Calculated properties

PBEsol+D3(BJ) run on HgO₂Sr, thin film exposing the (112̄0) face, about 12 Å thick, with Cd for the outermost Hg finished: electron affinity = 2.37 eV
optB88-vdW run on Pt2S3Se in Cm, sheet, 1 layer (remark: doubtful) finished: electron affinity = 4.82 eV
TM run on VCoNi2Si5 in Imm2, (010) surface, 3.8 Å film finished: electron affinity = 4.48 eV
PBEsol run on Ba2CoB2O6 in C2/m, (100) surface, 4.2 Å film (remark: not the ground state) finished: electron affinity = 2.34 eV